ωB97M-V//PBE0-D3(BJ) gives the gas-phase reaction ReI → Re + I (remark: a ground state's spin is unsure) a bond dissociation enthalpy (BDE) at 298 K of 164.4 kJ/mol, a reaction Gibbs free energy at 298 K and 1 bar of 140 kJ/mol, a reaction Gibbs free energy at 500 K and 1 bar of 123 kJ/mol and a reaction Gibbs free energy at 700 K and 1 bar of 106 kJ/mol.
DLPNO-CCSD(T)/CBS//B3LYP-D4 plus ωB97M-V/SMD solvation predicts that the Ge-Si bond-breaking step in wet etching of SiGe (modeled by the GeH2(OH)-SiH3 cluster) by liquid water (direct mechanism in pure water, no adduct, 3 extra explicit H2O) (remark: this method missed its lab check; in ωB97M-V/SMD it lies below a neighboring minimum, so is no barrier from that side) has a Gibbs free energy change from the isolated reactants to the second transition state (involving 2 H transfers) at 25 °C of 161.6 kJ/mol.